We ran r²SCAN on Hg2SeS (P3m1) and found that its volume per atom is 28 Å³/atom.